Calculated properties

HSE06 on r2SCAN geometries run on In-Zn-O in the amorphous phase (In:Zn at. ratio 5:1), O atom (bonded to 2 In and 1 Zn at 1.85 to 2.04 Å), defect-free, melt-quenched sample 4 (remark: such values missed their lab check; a learned potential made the glass) finished: quadrupole coupling C_Q of ¹⁷O = 5.37 MHz
LAK on r2SCAN geometries run on In-Ga-O in the amorphous phase (In:Ga at. ratio 1:5), O atom (bonded to 1 In and 2 Ga; 3.60 Å from the defect) at interstitial H (charge -1; as H on metal; nearest metals In at 1.7 Å, Ga at 2.3 Å, Ga at 2.7 Å, Ga at 2.9 Å and Ga at 3.0 Å) (remark: such values missed their lab check; a learned potential made the glass; usually not the lowest form at this charge; includes a lasting rearrangement of the glass) finished: quadrupole coupling C_Q of ¹⁷O = 4.43 MHz
r2SCAN meta-GGA run on Ga-Zn-O in the amorphous phase (Ga:Zn at. ratio 1:2), O atom (bonded to 1 Ga and 2 Zn; 3.45 Å from the defect) at interstitial H (charge -1; as H on metal; nearest metals Zn at 1.6 Å, Zn at 1.7 Å, Zn at 2.0 Å, Zn at 2.7 Å and Zn at 3.4 Å) (remark: such values missed their lab check; a learned potential made the glass; usually not the lowest form at this charge) finished: quadrupole coupling C_Q of ¹⁷O = 4.52 MHz, field-gradient asymmetry η = 0.70
r2SCAN meta-GGA run on a-InGaZnO (In:Ga:Zn = 10:1:1), O atom (bonded to 3 In; 3.53 Å from the defect) at an O vacancy with one H 2.7 Å away (charge -1; as H on metal; the missing O was bonded to 3 In; the metals nearest to the vacant site are Ga at 1.6 Å, In at 2.1 Å, In at 2.1 Å, In at 2.2 Å and In at 3.9 Å) (remark: such values missed their lab check; a learned potential made the glass; it may ionize in a larger cell; metals trap two of the electrons, and in HSE06 such forms are almost never as stable as charge +1) finished: quadrupole coupling C_Q of ¹⁷O = -4.46 MHz, field-gradient asymmetry η = 0.88